formula  system  theory  remark  result
a-SiO2 slab with 4.1 surface OH per nm²  reaction O-H* + MoCl5 → O-MoCl4* + HCl at a full inhibitor layer of benzotriazole (bound by benzotriazole + OH* → C6H4N3* + H2O; 2.1 per nm²), less one molecule per cell,, 10 Pa gas pressure, 1.45 nm² cell  transition-state theory on HSE06-D3(BJ)//r2SCAN+rVV10  not checked against measurements; one patch of a glass that a learned potential made; the reference layer relaxed to a lower form; the slab has a lower form; with estimated vibrations  Arrhenius activation energy referenced to the adsorbed state at 400 °C 0.84 eV; log10 of the rate constant from the adsorbed state in s⁻¹ at 400 °C 6.9; log10 of the reverse rate constant in s⁻¹ at 400 °C 10.4; log10 γ (γ = reaction probability per collision) at 400 °C -3.5
amorphous Si3N4 with 4.3 NH2 and 4.3 NH per nm²  reaction [C2H4S2]H* + MoO2Cl2 → [C2H4S2]MoO2Cl* + HCl at a full inhibitor layer of 1,2-ethanedithiol (bound by ethanedithiol + NH2* → C2H5S2* + NH3; 3.4 per nm²), less one molecule per cell,, 1.16 nm² cell, gas at 10 Pa  transition-state theory on r2SCAN+rVV10  not checked against measurements; its edge-sharing tetrahedra may be unusually reactive; one patch of a glass that a learned potential made; the reference layer relaxed to a lower form; the slab has a lower form; with estimated vibrations  Arrhenius activation energy referenced to the adsorbed state at 400 °C 0.97 eV; log10 of the prefactor of the reaction from the adsorbed state in s⁻¹ at 400 °C 14.3; log10 of the rate constant from the adsorbed state in s⁻¹ at 400 °C 7.1; log10 of the reverse rate constant in s⁻¹ at 400 °C 10.8; log10 γ (γ = reaction probability per collision) at 400 °C -5.6